Calculations on H<sub>3</sub>PO<sub>4</sub> attack on Si(OH)<sub>3</sub>-OH in water with cleavage of the Si-O bond (associative attack at 1 molar etchant, with 4 more water molecules included explicitly) with ωB97M-V/SMD//B3LYP-D4 (remark: this method missed its lab check; the change with temperature is unreliable) yield an effective activation Gibbs energy at 80 °C (maximum rise above the lowest preceding minimum, reactants included) of 79.1 kJ mol⁻¹, a log10 of the Eyring rate constant per bond (s⁻¹) at 80 °C and 1 M etchant of 1.2, an effective activation Gibbs energy at 160 °C (maximum rise above the lowest preceding minimum, reactants included) of 96.1 kJ mol⁻¹ and a log10 of the Eyring rate constant per bond (s⁻¹) at 160 °C and 1 M etchant of 1.4. With r2SCAN, we obtain for V-doped SiGe (F-43m, 6.25% of Si sites substituted, 1.5×10²¹ cm⁻³) (chemically ordered alloy, periodic neutral impurities, r2SCAN lattice of the undoped host, spin-orbit coupling neglected) (remark: not checked against measurements) a mean energy of the majority-spin V d level in the conduction band relative to the VBM of 1.31 eV, an E<sub>min</sub>(V d, majority spin, CB) − E<sub>VBM</sub> of 0.97 eV, a top of the V d level in the majority-spin channel of the conduction band above the valence band maximum of 1.92 eV, a filling of the majority-spin V d level in the conduction band of 0.0 % and a localisation on the V atom of the majority-spin V d band in the conduction band of 54 %. With HSE06 on r²SCAN geometries, we obtain for an O atom (bonded to 2 Ga and 1 Zn; 3.05 Å from the defect) at an O vacancy (charge +2; the missing O was bonded to 2 Ga and 1 Zn; nearest metals Zn at 2.6 Å, Zn at 3.0 Å, Ga at 3.1 Å, Ga at 3.2 Å and Ga at 3.6 Å) in amorphous gallium zinc oxide with an atomic Ga:Zn ratio of 2:1 (remark: such values missed their lab check; a learned potential made the glass) a ¹⁷O quadrupolar coupling constant C_Q of 4.95 MHz. Calculations on the gas-phase reaction TaF<sub>5</sub> + HBr → TaBrF<sub>4</sub> + HF with PBE0-D3(BJ)//ωB97X-D3(BJ) (remark: the same calculation in ωB97M-V missed its lab check on activation energies; the saddle lies below the separated products) yield an enthalpic barrier at 298 K from infinitely separated reactants along the singlet reaction path of 15.5 kJ mol⁻¹. Calculations on gaseous Cr(CO)4(OH2)⁺ (quartet, cation of: aquatetracarbonylchromium) with ωB97X-D3(BJ) (remark: a ground state's spin is unsure) yield a q<sub>Hirshfeld</sub>(Cr) of 0.37 e, a Hirshfeld charge on each CO ligand of 0.10 e, a Hirshfeld charge on the aquo ligand of 0.25 e, a Hirshfeld atomic spin population of chromium of 2.73, a sum of the C and O Hirshfeld spin populations in each carbonyl ligand of 0.05 and a net Hirshfeld spin on the aqua (H2O) ligand of 0.06. With HSE06, we obtain for Al_Si near the Si<sub>3</sub>N<sub>4</sub>/Al<sub>0.25</sub>Ga<sub>0.75</sub>N heterointerface on the polar faces (within amorphous Si<sub>3</sub>N<sub>4</sub>, 1.7 Å from interface 1 (Al<sub>0.25</sub>Ga<sub>0.75</sub>N (0001), metal face, against Si<sub>3</sub>N<sub>4</sub>), 4 N neighbours at the site) (remark: one site in one model) a net spin magnetic moment in charge state -1 of 0.00 μ_B, a shortest bond length of the Al atom, to N, charge state -1 of 1.813 Å and a Q(Al) from IAO analysis, charge state -1 of 1.09 e. Calculations on chromium at an interstitial site (Cr<sub>i</sub>) in zinc-blende SiGe (an ordered alloy, charge +1, spin 5/2, about Td symmetry, nucleus: Ge with 4 Si at 2.39 to 2.40 Å, 4.9 Å from the atom with the most spin, mean of 4 alike) with DD-PBE0 on HSE06 geometries yield a local spin population from Voronoi analysis of 0.012 electrons. With RPBE//r²SCAN+rVV10, we obtain for the reaction Ba(NMe2)* + F* → Ba vacancy + BaF(NMe2)(g) at a top Ba atom (originally bonded to 7 F) on BaF<sub>2</sub>(111) (surface area of 1.48 nm² per cell) (remark: not checked against measurements) an energy required for desorption of the etch product of 3.40 eV. Calculations on AlH(CH<sub>3</sub>)<sub>2</sub>* → AlH(CH<sub>3</sub>)* + CH<sub>3</sub>* over IrAl(110) terminated by Al and Ir, PF<sub>3</sub> precoverage 2.9 nm⁻² (in-plane cell area 1.02 nm²) with RPBE//rev-vdW-DF2 (remark: this method puts whole depositions too far uphill; a bond is so stretched that an adsorbate may be little more than its pieces) yield an energy change of the surface reaction, each species adsorbed on its own of -0.44 eV. Calculations on the reaction SH* → S* + H* (decomposition of an adsorbed fragment; the group's H moves to a surface Sb atom that is three or more bonds from its site, and its S atom bonds to a surface Sb atom that is bonded to its site) at two bonded surface atoms (Ga-SH and Sb-H) on otherwise clean GaSb(110) (1.58 nm² cell) with r²SCAN+rVV10 yield a transition-state interatomic distance of the H–Sb bond made in the reaction of 1.70 Å, a transition-state interatomic distance of the S–Sb bond made in the reaction of 2.76 Å, a R(S-H) in the transition-state geometry, bond broken of 3.05 Å and a lower limit of the transition-state imaginary frequency of 43 1/cm. Calculations on Ru substituting for W at the (211) twin boundary in C11b WSi2 (substituting on the most compressed W site, one solute atom per 0.85 nm²) with r2SCAN (remark: not checked against measurements) yield an impurity segregation energy with respect to a substitutional lattice site in bulk WSi<sub>2</sub> (negative if bound) of -0.43 eV. With rev-vdW-DF2, we obtain for O2 adsorbed on Rh(211) precovered with 1.7 acac per nm² (1.78 nm² cell, acac: acetylacetonate) (remark: an adsorbed state may be short-lived) an adsorbate net charge from Bader charge analysis of -0.67 e, a ΔWF on adsorption of 0.16 eV and a highest unscaled harmonic adsorbate frequency ω<sub>max</sub> of 763 1/cm. With r2SCAN, we obtain for a Ga atom (bonded to 4 O; 3.23 Å from the defect) at an O vacancy with one H 3.8 Å away (charge -1; as H on metal; the missing O was bonded to 1 In, 1 Ga and 2 Zn; the metals nearest to the vacant site are Zn at 1.6 Å, In at 1.6 Å, Zn at 2.1 Å, Zn at 2.4 Å and Ga at 2.9 Å) in amorphous multicomponent oxide with In, Ga and Zn cations in a mole ratio of 1:1:4 (remark: not checked against measurements; a learned potential made the glass; it may ionize in a larger cell; metals trap two of the electrons, and in HSE06 such forms are almost never as stable as charge +1; without the cell's charged background, about 0.2 eV higher per unit of positive charge; with the core hole its sign may differ) a ΔE<sub>B</sub>(Ga 1s, initial state) with respect to the pristine-film Ga average of 0.24 eV and a Ga 1s binding energy shift in the initial-state approximation, relative to the same atom without the defect of -0.24 eV. Calculations on InAs (space group No. 216) (fully relaxed (111)[11-2] shear deformation) with r2SCAN yield a shear modulus G at small strain of 22.7 GPa. Calculations on a niobium–vacancy defect pair (Nb<sub>Zr</sub>–V<sub>O</sub>) in m-ZrO<sub>2</sub> (charge +2, spin 1/2, on the O site with 3 Zr at a mean 2.09 Å, about C1 symmetry, nucleus: O with 1 Nb at 1.93 Å and 2 Zr at 2.18 to 2.24 Å, 1.93 Å from the atom with the most spin) with PBEsol on HSE06 geometries (remark: the sign means little, as η is near 1) yield a nuclear quadrupole coupling constant of ¹⁷O of 1.52 MHz. Calculations on the recoil ejection of HfF from the surface of rearranged form of bare monoclinic HfO2(001), then modified (O replaced by 2 F: 8.5 per nm²) (kick along the outward normal to the group HfF as a whole, which has 1 Hf-O and 5 Hf-F bonds to the surface and whose Hf lies 1.57 Å below the highest atom, 1.06 nm² cell at 0 K, one trajectory after a recoil of 6.349 eV, the departing fragment being the kicked atoms with any ligands that hung on them, less any that have broken away) with r²SCAN molecular dynamics (remark: may be off, as the trajectory didn't conserve energy well) yield a rise of the departing fragment at 310.56 fs of 3.51 Å and a rise of the departing fragment at 391.56 fs of 4.00 Å.